## Au1 La2 Li1 O2 Se2 [P-4m2, no. 115], +0.8% (001) biaxial strain
PBEsol results
energy difference ΔE with respect to the unstrained lattice: 0.988 meV per atom
mean in-plane stress σ∥ (positive = tensile): 1.052 GPa

## Bi2O2S [P-3m1], +2% biaxial strain in the (0001) plane
DD-r2SCANH results
calculated smallest direct gap: 2.716 eV

## Bi2 Ca2 S1 Sr2 [I4/mmm, no. 139]
PBEsol results
remark: doubtful
average high-frequency dielectric constant: 11.54
long-wavelength refractive index n∞ averaged over polarisation directions: 3.397

## Bi1 Sb1 Sc2 [P63/mmc, no. 194]
LDA results
E_form: -1.0 eV atom⁻¹

## Ag1 Au2 In2 Pd3 [C222, no. 21]
PBEsol results
B0: 151 GPa

## CsRb2TaPo4 [I-42m]
r2SCAN results
unit cell dimension a: 9.025 Å
unit cell dimension c: 9.413 Å
ρ: 5.721 g/cm^3
avg. NN distance rNN: 3.098 Å

## MoB2 [I41/amd]
r2SCAN results
N(E) within ~0.2 eV of EF: 0.410 states/eV per atom
intraband plasma frequency ωp (isotropic average): 7.220 eV
unscreened plasma energy in the basal plane: 7.966 eV
ħω_p,c: 5.431 eV
direction-averaged ρλ: 6.465 10⁻¹⁶ Ω m²
ab-plane ρ × λ: 5.461 10⁻¹⁶ Ω m²

## Ca4 Ga5 In1 Si2 [Imm2, no. 44]
HSE06 results
calculated Eg: 0.0 eV

## C2 Si2 Ti3 V1 [P3m1, no. 156]
MS1 results
volume: 12 Å³ per atom

## Al1 Co1 Ir1 Zr1 [F-43m, no. 216]
HSE06 results
B0: 182 GPa

## Zn3BiI3 [Pm]
HSE06 results
E_form: -0.5 eV atom⁻¹

## Cs2Cu2Cl2IBr [Amm2]
MACE-MPA-0 (machine-learned potential) results
B0: 15 GPa

## Au2 Ca1 [Imma, no. 74]
HSE06 results
remark: without LO-TO splitting
maximum zone-center phonon frequency (no LO-TO splitting): 199 cm⁻¹

## Cu1 Ga2 Li1 S2 Se2 [C2, no. 5]
r2SCAN results
mh* (harmonic average over directions): 0.624 m_e
ω_max(Γ) of the simulation cell: 422.7 cm⁻¹
mixing enthalpy with respect to I-42m LiCuGa2Se4 and I-42m LiCuGa2S4: 2.735 meV per atom

## Cs1 H6 In1 Li1 Rb1 [P3m1, no. 156], (0001) biaxial strain, ε∥ = +1.6%, ε⊥ = 0
r2SCAN results
ε(0): 10

## Nb1 Si2 Ti2 [P4/mbm, no. 127], -3% [110] uniaxial strain
PET-OMat-S (machine-learned potential) results
remark: without LO-TO splitting
maximum zone-center phonon frequency (no LO-TO splitting): 488 cm⁻¹

## boron monoselenide [P63/mmc, no. 194]
LDA results
remark: doubtful: it includes the strain energy of another functional's geometry
E_form: 1.0 eV atom⁻¹

## barium monoferrite (BaFe2S4) [I4/m]
SevenNet-l3i5 (machine-learned potential) results
volume: 21 Å³ per atom

## Se5 Sn7 Te2 [R-3m, no. 166]
PBEsol results
volume: 28 Å³ per atom

## As2 Ga4 P1 Sb1 [I-4, no. 82]
HSE06 results
lowest q = 0 optical phonon frequency ν_opt (minus sign if imaginary): 79.29 cm⁻¹

## As4 Ba1 Cr2 Cu2 Sr1 [C222, no. 21]
PBEsol results
magnetic moment: 0.6 μB/atom

## Hf2AgNi [Amm2]
LDA results
N(E) within ~0.2 eV of EF: 1.000 states/eV per atom
average electron speed at the Fermi level: 2.480 10⁵ m/s

## Ag2 Cl6 Na1 Sc1 [R3, no. 146], -0.75% (0001) biaxial strain
r2SCAN results
unit cell dimension a: 6.719 Å
unit cell dimension c: 18.26 Å
ρ: 3.463 g/cm^3
avg. NN distance rNN: 2.552 Å
minimum first-shell distance around Ag: 2.633 Å
longest Ag bond length in the first coordination shell: 2.933 Å

## Ag2 Au1 O4 Ti1 Tl1 [P-42m, no. 111]
MACE-MPA-0 (machine-learned potential) results
volume: 21 Å³ per atom